DFT (r2SCAN) gives Nd2Zr2O7 [Fd-3m] (temperature: 300) a lattice thermal conductivity in its best direction at 300 K by the Boltzmann equation in r2SCAN of 1.62 W/(m K), a mean lattice thermal conductivity with one isotope of each element at 300 K by the Boltzmann equation in r2SCAN of 1.62 W/(m K), a share of the heat-carrying phonons' scattering that is by four-phonon collisions at 300 K by the Boltzmann equation in r2SCAN of 18 % and a free path beyond which half of the heat is carried at 300 K by the Boltzmann equation in r2SCAN of 19.8 nm. r²SCAN+rVV10 predicts that RaB2S4 [P4/n, #85] (temperature: 300) has a lattice thermal conductivity in its best direction at 300 K by the Boltzmann equation in r2SCAN of 15.12 W/(m K), a lattice thermal conductivity in r2SCAN with dispersion forces at 300 K in the worst direction of 2.21 W/(m K), a ratio of the lattice thermal conductivity in r2SCAN with dispersion forces at 300 K in the best direction to that in the worst of 6.8, a mean lattice thermal conductivity with one isotope of each element at 300 K by the Boltzmann equation in r2SCAN of 6.82 W/(m K), a mean width of the phonons, as a share of their frequency, in r2SCAN with dispersion forces at 300 K of 1.8 % and a share of the lattice thermal conductivity that is tunnelling between modes at 300 K by the Boltzmann equation in r2SCAN of 2 %.